Simulation summary

At the binary-encounter-Bethe (BEB) theory on G0W0 levels//ωB97X-D3(BJ) level, gaseous SnH2Me2 (name: dihydridodimethyltin) (remark: not checked against measurements) shows a total electron-impact ionization cross section at 12 eV of 0.473 Å², a total electron-impact ionization cross section at 15 eV of 1.89 Å², a total electron-impact ionization cross section at 20 eV of 4.88 Å², a total electron-impact ionization cross section at 30 eV of 8.72 Å², a total electron-impact ionization cross section at 50 eV of 11.3 Å² and a total electron-impact ionization cross section at 70 eV of 11.5 Å².
According to TASK, an N vacancy near the interface of Al2O3 on GaN(0001) (0.9 Å into the GaN from interface 2, the N face, (000-1), of GaN against Al2O3) (remark: one site in one model; a metastable level in HSE06; the same calculation in HSE06 missed its lab check) has a transition level above valence band of GaN (+2/+1) of 0.19 eV.
According to PBEsol ΔSCF on HSE06 geometries, an N atom (bonded to 3 Si at 1.73 to 1.77 Å; 2.8 Å from the defect's centre; 0.3 Å into the amorphous SiO2 from the interface) at a regular Si-Si bond with added S (charge 0; 0.9 Å into the Si from the interface) in a stack of nitrided SiO2 on Si(001) (remark: atoms' shifts narrowly missed their lab check; one small model of the interface) has a core-level N 1s binding energy (from the valence band maximum of Si, calibrated to one measured line) of 397.53 eV.
According to HSE06, Ca on Ga's site next to interstitial Ga in β-Ga2O3 (C2/m) (charge +1, spin 1/2, on the Ga site with 6 O at a mean 2.00 Å, about C1 symmetry, nucleus: O with 3 Ga at 1.86 to 1.99 Å, 2.96 Å from the atom with the most spin) (remark: this charge is never the stable one) has a net p spin on the atom (in its PAW sphere) of 0.064 electrons.
At the rev-vdW-DF2//r²SCAN+rVV10 level, the reaction Zr* + CO(g) → Zr(CO)* at a top Zr atom (originally bonded to 6 F) on amorphous ZrF4 (1.39 nm² cell) (remark: not checked against measurements; one site of one small amorphous model) shows a reaction energy of the ligand's uptake of -0.25 eV.
At the HSE06 ΔSCF on r²SCAN+rVV10 geometries level, a Si atom (in a molecule with no bond to the surface; bonded to N and 3 C; one of 2 alike) of intact adsorbed SiMe3(NHSiMe3) on amorphous Si3N4 slab terminated by NH2 (4.3 nm⁻²) and NH (4.3 nm⁻²) (adsorbed at an areal density of 0.86/nm²) (remark: not checked against measurements; one small patch, and a learned potential made the glass; the surface is metastable, as it has a lower form) shows a core-level Si 2p3/2 binding-energy shift (relative to Si bonded to N and 3 C in gaseous SiMe3(NHSiMe3)) of -1.50 eV.
At the r2SCAN level, a free-standing 1.26 nm thick (101) film of Ru2Al3 (I4/mmm) (21 atomic layers, both faces Al-terminated and cut 0.58 Å above the next Al layer, 300 K, current along [010], by projection on atomic spheres) shows a share of the ballistic conductance (layer 7 from the top, Al) of 1.0 %, a share of the ballistic conductance (layer 8 from the top, Ru) of 9.7 %, a share of the ballistic conductance (layer 9 from the top, Ru) of 8.3 %, a share of the ballistic conductance (layer 10 from the top, Al) of 1.0 % and a share of the ballistic conductance (layer 11 from the top, Al) of 0.5 %.
According to r²SCAN+rVV10//rev-vdW-DF2, cyclo[CH2CHCHCH2CHCHCHCH]_ad + O_ad → cyclo[CH2CHCHCHCHCHCHCH]_ad + OH_ad on the (100) surface of Rh (remark: not checked against measurements) has a reaction energy (each species adsorbed separately) of -0.54 eV.
At the rev-vdW-DF2 level, Ti(CH3NCH2)(N(CH3)2)* on mixed Si/Ti-terminated Ti5Si3(0001) (remark: the program warned about an electronic state) shows a net Bader charge on the adsorbate of -0.39 e, a work function change on adsorption (one adsorbate per 1.44 nm²) of -0.81 eV and a highest harmonic wavenumber of the adsorbate of 3006 cm-1.
According to ωB97X-D3(BJ), MoCl4 + H2S → MoH(SH)Cl4 (gas phase, oxidative addition) has an activation entropy at 298 K and 1 bar (from separated reactants, singlet path) of -161.2 J/(mol K) and a zero-point contribution to the activation enthalpy (from separated reactants, singlet path) of 6.7 kJ/mol.
According to HSE06, Mg on Al's site next to Ti on Al's site in wurtzite AlN (P63mc) (charge -1, spin 1/2, about Cs symmetry, nucleus: N with 2 Al at 1.84 Å, 1 Ti at 1.90 Å and 1 Mg at 2.07 Å, 1.9 Å from the atom with the most spin) has an isotropic ¹⁴N hyperfine coupling a of -3.61 MHz, an axial ¹⁴N hyperfine coupling b (A∥ = a + 2b) of -0.47 MHz, a quadrupole coupling eQVzz/h of ¹⁴N of -0.80 MHz, a field-gradient asymmetry η of 0.36, a net spin on the atom (in its Voronoi cell) of -0.008 electrons and a net s spin on the atom (in its PAW sphere) of -0.002 electrons.
According to PBEsol, wurtzite ZnO with cerium substituted on 4.17% of cation sites and a compensating cation-vacancy concentration of 4.17% of cation sites (fully relaxed, one Zn44Ce2O48 SQS, uniform switching through the layered hexagonal (P6_3/mmc) structure) (remark: not checked against measurements; includes an atom's hop to another site) has a switching barrier of 126.9 meV per formula unit, an energy of the reversed state relative to the start, with the dopants left in place of 8.7 meV per formula unit and a spontaneous polarization (half the charge switched along c) of 88.8 μC/cm².
According to DD-r²SCAN, a cadmium dopant on a gallium site paired with a magnesium dopant on a gallium site in wurtzite GaN (net spin moment: 2 μB for charge 0, 1 μB for charge -1) has a transition level above valence band (0/-1) of 0.59 eV and a transition level below conduction band (0/-1) of 3.10 eV.
According to HISS, an O vacancy with added H near the interface of SiO2 on the polar faces of GaN (1.2 Å deep in a-SiO2 on Ga-face GaN (0001), interface 1) (remark: one site in one model; shallow levels aren't counted; the passivant doesn't stay bonded at the defect; includes a wider rearrangement of the stack) has a stable charge with the Fermi level at the VBM of GaN of 3 e and a stable charge with the Fermi level at the CBM of GaN of -1 e.
According to r²SCAN on HSE06 geometries, a carbon dopant on a boron site paired with a carbon dopant on a boron site in BN (F-43m) (charge +1, spin 1/2, about Cs symmetry, nucleus: B with 4 N at 1.55 to 1.57 Å, 2.35 Å from the atom with the most spin, mean of 2 alike) (remark: in a test radical the isotropic part was over 25% off the all-electron value) has an isotropic ¹¹B hyperfine coupling a of 20.8 MHz and an axial ¹¹B hyperfine coupling b (A∥ = a + 2b) of 1.56 MHz.
According to ωB97M-V/SMD//B3LYP-D4, Si–Si bond rupture in aqueous medium with HF2⁻ as the etching species (silicon represented by the cluster SiF3–SiH(SiH3)2) (associative pathway, 3 additional explicit waters, etchant concentration 1 mol/L) (remark: this method missed its lab check) has an electronic energy of the product complex relative to the separated reactants of -223.4 kJ/mol.